Calculations on C20H32CoN6O12 [P-1] with r2SCAN+rVV10 yield a N 2p orbital occupancy per atom of 2.6, a N 2p-band center vs. VBM (occupied states) of -6.56 eV, a H 1s orbital occupancy per atom of 0.6, a H 1s-band center vs. VBM (occupied states) of -6.82 eV, a Co 3d orbital occupancy per atom of 7.2 and a Co 3d-band center vs. VBM (occupied states) of -1.79 eV.
With DFT-r2SCAN, we obtain for AgSeS [P2/m] an Ag 4d orbital occupancy per atom of 9.7, an occupied Ag 4d band centre relative to E_F of -4.20 eV, a Se 4p orbital occupancy per atom of 4.3, an occupied Se 4p band centre relative to E_F of -3.70 eV, a S 3p orbital occupancy per atom of 4.4 and an occupied S 3p band centre relative to E_F of -3.85 eV.
Calculations on BaZnInGa2 [Imm2] with DFT-r2SCAN yield a Ba 5p orbital occupancy per atom of 5.9, an occupied Ba 5p band centre relative to E_F of -13.57 eV, a Zn 3d orbital occupancy per atom of 10, an occupied Zn 3d band centre relative to E_F of -7.45 eV, an In 5s orbital occupancy per atom of 1.3 and an occupied In 5s band centre relative to E_F of -5.43 eV.
With r2SCAN+rVV10, we obtain for C13H14O3S [P-1] a S 3p orbital occupancy per atom of 4.0 and a S 3p-band center vs. VBM (occupied states) of -2.47 eV.
Calculations on Sr2Pt4AuGe3 [P-4m2] with DFT-r2SCAN yield a Pt 5d orbital occupancy per atom of 9.1, an occupied Pt 5d band centre relative to E_F of -3.50 eV, an Au 5d orbital occupancy per atom of 9.7, an occupied Au 5d band centre relative to E_F of -4.52 eV, a Ge 4s orbital occupancy per atom of 1.6 and an occupied Ge 4s band centre relative to E_F of -9.07 eV.
Calculations on Ca4CuAu3 [Pmm2] with DFT-r2SCAN yield a Cu 3d orbital occupancy per atom of 9.9, an occupied Cu 3d band centre relative to E_F of -2.85 eV, an Au 5d orbital occupancy per atom of 9.8 and an occupied Au 5d band centre relative to E_F of -4.93 eV.
Calculations on CsEuMnO3 [Cmcm] with r2SCAN+U yield a Cs 5p orbital occupancy per atom of 5.9, a Cs 5p-band center vs. VBM (occupied states) of -9.12 eV, a Eu 5d orbital occupancy per atom of 1.2, a Eu 5d-band center vs. VBM (occupied states) of -3.63 eV, a Eu 4f orbital occupancy per atom of 6.4 and a Eu 4f-band center vs. VBM (occupied states) of -1.04 eV.
Calculations on CaYPd4In2 [P-6m2] with DFT-r2SCAN yield an Y 4d orbital occupancy per atom of 1.9, an occupied Y 4d band centre relative to E_F of -2.58 eV, a Pd 4d orbital occupancy per atom of 9.4, an occupied Pd 4d band centre relative to E_F of -3.06 eV, an In 5s orbital occupancy per atom of 1.3 and an occupied In 5s band centre relative to E_F of -5.87 eV.